NbW₄ in R3̄m, No. 166, spin-orbit: if heavy; derived from Eliashberg theory (on r2SCAN's linear response, with PBEsol's spin-orbit correction); Bc(0 K): 0 mT
Y₂CuTe in Cmcm, No. 63; derived from Eliashberg theory (on r2SCAN's linear response, with PBEsol's spin-orbit correction); Bc(0 K): 2 mT